Simulation summary

[hybrid DFT (HSE06)] ordered Ba0.5Sr0.5AuSi2P3 (#6): average distance between Ba and its 7 nearest neighbours = 3.323 Å, average distance between Sr and its 7 nearest neighbours = 3.284 Å